Simulation summary

gas-phase abstraction Ir(MeCp)(chd) + CH3 → Ir(cyclo[CH2CHCHCHCHCH])(MeCp) + CH4, chd: 1,3-cyclohexadiene / transition-state theory with Eckart tunneling on r2SCAN-D4//ωB97X-D3(BJ) (remark: not checked against measurements) / log10 of the rate constant in cm³ molecule⁻¹ s⁻¹ (100 °C, high-pressure limit) -15.9 / log10 of the rate constant in cm³ molecule⁻¹ s⁻¹ (200 °C, high-pressure limit) -15.4 / log10 of the rate constant in cm³ molecule⁻¹ s⁻¹ (300 °C, high-pressure limit) -15.1 / log10 of the rate constant in cm³ molecule⁻¹ s⁻¹ (400 °C, high-pressure limit) -14.8
gas-phase ligand exchange Ir(Me-amd)(CO)2 + BH3 → IrH(CO)2 + BH2N(C(CH3)(NCH3))(CH3), Me-amd: N,N'-dimethylacetamidinate / transition-state theory with Eckart tunneling on ωB97M-V//ωB97X-D3(BJ) (remark: not checked against measurements; in ωB97M-V at 300 °C it's limited by the products' separation, so only an upper bound; overstated, as the saddle lies below the reactants; the pair may be trapped as a complex) / log10 of the rate constant in cm³ molecule⁻¹ s⁻¹ (100 °C, high-pressure limit) -11.9 / log10 of the rate constant in cm³ molecule⁻¹ s⁻¹ (200 °C, high-pressure limit) -10.8 / log10 of the rate constant in cm³ molecule⁻¹ s⁻¹ (300 °C, high-pressure limit) -10.1 / log10 of the rate constant in cm³ molecule⁻¹ s⁻¹ (400 °C, high-pressure limit) -9.7
gas-phase protolysis Cu(acac)2 + N2H4 → Cu(NH2NH)(acac) + Hacac, Hacac: acetylacetone (enol), acac: acetylacetonate / transition-state theory with Eckart tunneling on r2SCAN-D4//ωB97X-D3(BJ) (remark: the same calculation in ωB97M-V missed its lab check on rates) / log10 of the rate constant in cm³ molecule⁻¹ s⁻¹ (100 °C, high-pressure limit) -19.8 / log10 of the rate constant in cm³ molecule⁻¹ s⁻¹ (200 °C, high-pressure limit) -18.6 / log10 of the rate constant in cm³ molecule⁻¹ s⁻¹ (300 °C, high-pressure limit) -17.8 / log10 of the rate constant in cm³ molecule⁻¹ s⁻¹ (400 °C, high-pressure limit) -17.1
gas-phase reaction Hf(CH3O)(MeCp)2(CH3) + SiH3OH → Hf(OSiH3)(MeCp)2(CH3) + CH3OH, second reactant: a molecular model of a lone silanol, in its smallest model; surface modeled: silica / transition-state theory with Eckart tunneling on ωB97M-V//ωB97X-D3(BJ) (remark: not checked against measurements; overstated, as the saddle lies below the reactants) / log10 of the rate constant in cm³ molecule⁻¹ s⁻¹ (100 °C, high-pressure limit) -15.2 / log10 of the rate constant in cm³ molecule⁻¹ s⁻¹ (200 °C, high-pressure limit) -15.4 / log10 of the rate constant in cm³ molecule⁻¹ s⁻¹ (300 °C, high-pressure limit) -15.5 / log10 of the rate constant in cm³ molecule⁻¹ s⁻¹ (400 °C, high-pressure limit) -15.6
homogeneous gas-phase silylation step WOCl₄ + SiHCl₃ → WO(SiCl₃)Cl₃ + HCl / transition-state theory with Eckart tunneling on CCSD(T)//ωB97X-D3(BJ) (remark: not checked against measurements; its basis overbinds saddles with such heavy atoms, so the barrier is probably too low) / log10 of the rate constant in cm³ molecule⁻¹ s⁻¹ (100 °C, high-pressure limit) -36.5 / log10 of the rate constant in cm³ molecule⁻¹ s⁻¹ (200 °C, high-pressure limit) -32.0 / log10 of the rate constant in cm³ molecule⁻¹ s⁻¹ (300 °C, high-pressure limit) -29.0 / log10 of the rate constant in cm³ molecule⁻¹ s⁻¹ (400 °C, high-pressure limit) -26.9
homogeneous gas reaction in which Ta(CH₃)₃Cl₂ and Si₂H₆ swap ligands to yield TaH(CH₃)₂Cl₂ and CH₃SiH₂SiH₃ / transition-state theory with Eckart tunneling on r2SCAN-D4//ωB97X-D3(BJ) (remark: not checked against measurements) / log10 of the rate constant in cm³ molecule⁻¹ s⁻¹ (100 °C, high-pressure limit) -31.5 / log10 of the rate constant in cm³ molecule⁻¹ s⁻¹ (200 °C, high-pressure limit) -28.1 / log10 of the rate constant in cm³ molecule⁻¹ s⁻¹ (300 °C, high-pressure limit) -25.8 / log10 of the rate constant in cm³ molecule⁻¹ s⁻¹ (400 °C, high-pressure limit) -24.2
homogeneous gas-phase protolytic reaction between SiH₃N(CH₃)₂ and HI producing SiH₃I and HN(CH₃)₂ / transition-state theory with Eckart tunneling on ωB97M-V//ωB97X-D3(BJ) (remark: this method missed its lab check on rates; overstated, as the saddle lies below the reactants) / log10 of the rate constant in cm³ molecule⁻¹ s⁻¹ (100 °C, high-pressure limit) -11.9 / log10 of the rate constant in cm³ molecule⁻¹ s⁻¹ (200 °C, high-pressure limit) -12.4 / log10 of the rate constant in cm³ molecule⁻¹ s⁻¹ (300 °C, high-pressure limit) -12.6 / log10 of the rate constant in cm³ molecule⁻¹ s⁻¹ (400 °C, high-pressure limit) -12.8
homogeneous gas-phase silylation step RuCl₂(CO)₃ + SiH₄ → Ru(SiH₃)Cl(CO)₃ + HCl / transition-state theory with Eckart tunneling on CCSD(T)//ωB97X-D3(BJ) (remark: not checked against measurements; its basis overbinds saddles with such heavy atoms, so the barrier is probably too low) / log10 of the rate constant in cm³ molecule⁻¹ s⁻¹ (100 °C, high-pressure limit) -13.1 / log10 of the rate constant in cm³ molecule⁻¹ s⁻¹ (200 °C, high-pressure limit) -13.1 / log10 of the rate constant in cm³ molecule⁻¹ s⁻¹ (300 °C, high-pressure limit) -13.1 / log10 of the rate constant in cm³ molecule⁻¹ s⁻¹ (400 °C, high-pressure limit) -13.0
gas-phase reaction Si(CH3)3(N(CH3)2) + Si(NH2)4 → Si(CH3)3(NH2) + Si(NH2)3(N(CH3)2), second reactant: a molecular model of an amino group; surface modeled: silicon nitride / transition-state theory with Eckart tunneling on PW6B95-D3(BJ)//ωB97X-D3(BJ) (remark: not checked against measurements) / log10 of the rate constant in cm³ molecule⁻¹ s⁻¹ (100 °C, high-pressure limit) -32.6 / log10 of the rate constant in cm³ molecule⁻¹ s⁻¹ (200 °C, high-pressure limit) -29.4 / log10 of the rate constant in cm³ molecule⁻¹ s⁻¹ (300 °C, high-pressure limit) -27.3 / log10 of the rate constant in cm³ molecule⁻¹ s⁻¹ (400 °C, high-pressure limit) -25.7
gas-phase reaction MoH2Cp2 + SiH3OSiOSiH3 → MoH(SiH(OSiH3)2)Cp2, second reactant: a molecular model of a twofold Si, which is a silylene; surface modeled: silica / transition-state theory with Eckart tunneling on PBE0-D3(BJ)//ωB97X-D3(BJ) (remark: not checked against measurements) / log10 of the rate constant in cm³ molecule⁻¹ s⁻¹ (100 °C, high-pressure limit) -14.3 / log10 of the rate constant in cm³ molecule⁻¹ s⁻¹ (200 °C, high-pressure limit) -14.6 / log10 of the rate constant in cm³ molecule⁻¹ s⁻¹ (300 °C, high-pressure limit) -14.8 / log10 of the rate constant in cm³ molecule⁻¹ s⁻¹ (400 °C, high-pressure limit) -14.9
homogeneous gas reaction RhCl₃ + SiH₃ → RhCl₂ + SiH₃Cl (abstraction route) / transition-state theory with Eckart tunneling on CCSD(T)//ωB97X-D3(BJ) (remark: not checked against measurements; in ωB97M-V at 300 °C it's limited by collisions, so only an upper bound; a ground state's spin is unsure; a large T1 diagnostic; needs a change of spin, so may be far slower; overstated, as the saddle lies below the reactants; its basis overbinds saddles with such heavy atoms, so the barrier is probably too low) / log10 of the rate constant in cm³ molecule⁻¹ s⁻¹ (100 °C, doublet path, high-pressure limit) -9.4 / log10 of the rate constant in cm³ molecule⁻¹ s⁻¹ (200 °C, doublet path, high-pressure limit) -9.3 / log10 of the rate constant in cm³ molecule⁻¹ s⁻¹ (300 °C, doublet path, high-pressure limit) -9.3 / log10 of the rate constant in cm³ molecule⁻¹ s⁻¹ (400 °C, doublet path, high-pressure limit) -9.2
gas-phase ligand exchange SiHCl3 + Al(N(CH3)2)3 → SiCl3N(CH3)2 + AlH(N(CH3)2)2 / transition-state theory with Eckart tunneling on PW6B95-D3(BJ)//ωB97X-D3(BJ) (remark: not checked against measurements; part of the path wasn't followed, so the barrier may be higher; a far lower saddle may exist) / log10 of the rate constant in cm³ molecule⁻¹ s⁻¹ (100 °C, high-pressure limit) -17.0 / log10 of the rate constant in cm³ molecule⁻¹ s⁻¹ (200 °C, high-pressure limit) -16.7 / log10 of the rate constant in cm³ molecule⁻¹ s⁻¹ (300 °C, high-pressure limit) -16.5 / log10 of the rate constant in cm³ molecule⁻¹ s⁻¹ (400 °C, high-pressure limit) -16.3